Simulation summary

compound; system; method; remark; result
Rh in place of one Al atom 4.4 Å below the Al/Ir-terminated IrAl(110) surface; -; RPBE on rescaled rev-vdW-DF2 geometries; the same calculation in rev-vdW-DF2 missed its lab check on pure metals; substitution energy of Rh for Al relative to bulk Rh and bulk Al 3.29 eV
Ag in place of one Ni atom 0.7 Å below the Si-terminated NiSi2(111) surface; Ag relaxes off the site; RPBE on rescaled rev-vdW-DF2 geometries; the same calculation in rev-vdW-DF2 missed its lab check on pure metals; E_sub (Ag from Ag(s), Ni to FM Ni(s)) 2.05 eV
copper in place of an tantalum atom in amorphous TaC; mean over sites; DFT-r2SCAN; "not checked against measurements; a learned potential made the glass"; substitutional defect formation energy (bulk Cu and bulk Ta reservoirs) 2.73 eV
Ta_Ru in the first atomic plane of stepped Ru(101̄5); -; r²SCAN+rVV10 on rescaled rev-vdW-DF2 geometries; the same calculation in rev-vdW-DF2 missed its lab check on pure metals; "substitution energy of Ta for Ru relative to bulk Ta and bulk Ru -1.03 eV; segregation energy E_seg with respect to the same type of site at a depth of 3.9 Å (negative if this site is favoured) -0.09 eV"
substitutional W on the Rh site 3.3 Å below the Si-terminated (011) surface of MnP-type RhSi; axes b < a < c; BEEF-vdW on rescaled rev-vdW-DF2 geometries; the same calculation in rev-vdW-DF2 missed its lab check on pure metals; substitution energy of W for Rh relative to bulk W and bulk Rh 2.37 eV
single Ge-for-Si substitution 1.9 Å under the mixed Co–Si termination of CoSi₂(110); -; BEEF-vdW on rescaled rev-vdW-DF2 geometries; the same calculation in rev-vdW-DF2 missed its lab check on pure metals; "substitution energy of Ge for Si relative to bulk Ge and bulk Si 0.73 eV; segregation energy E_seg with respect to the same type of site at a depth of 3.8 Å (negative if this site is favoured) -0.01 eV"
Hf in place of one Si atom 2.5 Å below the Si-terminated tetragonal MoSi2(112) surface; -; rev-vdW-DF2; this method missed its lab check on pure metals; "substitution energy of Hf for Si relative to bulk Hf and bulk Si 0.84 eV; segregation energy E_seg with respect to the same type of site at a depth of 4.4 Å (negative if this site is favoured) -0.23 eV"
Sb_Pd in Pd(111) (site depth 2.3 Å); -; BEEF-vdW on rescaled rev-vdW-DF2 geometries; the same calculation in rev-vdW-DF2 missed its lab check on pure metals; "E_subst for Sb replacing Pd, with μ(Sb) = E(SbH₃, gas) − (3/2)E(H₂, gas) and μ(Pd) = E(solid Pd) per atom -3.46 eV; segregation energy E_seg with respect to the same type of site at a depth of 4.5 Å (negative if this site is favoured) -0.08 eV"
O_Ta in Ta(110) (site depth 4.6 Å); O relaxes off the site; r²SCAN+rVV10 on rescaled rev-vdW-DF2 geometries; the same calculation in rev-vdW-DF2 missed its lab check on pure metals; energy to replace one tantalum atom with oxygen, using gaseous H₂O minus H₂ as the source and solid tantalum as the sink 0.35 eV
substitutional Zn at the Ti site 1.8 Å below the Si-terminated C54-TiSi₂(111) surface; axes a < b < c, Zn relaxes off the site; rev-vdW-DF2; "this method missed its lab check on pure metals; the clean surface is partly reconstructed"; "substitution energy of Zn for Ti relative to bulk Zn and bulk Ti 2.46 eV; segregation energy E_seg with respect to the same type of site at a depth of 4.7 Å (negative if this site is favoured) -0.96 eV"
Hf_Cu in Cu(110) (site depth 1.2 Å); -; RPBE on rescaled rev-vdW-DF2 geometries; the same calculation in rev-vdW-DF2 missed its lab check on pure metals; "substitution energy of Hf for Cu relative to bulk Hf and bulk Cu 0.11 eV; segregation energy E_seg with respect to the same type of site at a depth of 3.7 Å (negative if this site is favoured) -0.21 eV"
one Sb-for-Si substitution 4.2 Å deep in TaSi₂(101̄2) with Si termination; -; RPBE on rescaled rev-vdW-DF2 geometries; the same calculation in rev-vdW-DF2 missed its lab check on pure metals; E_subst for Sb replacing Si, with μ(Sb) = E(SbH₃, gas) − (3/2)E(H₂, gas) and μ(Si) = E(solid Si) per atom 0.75 eV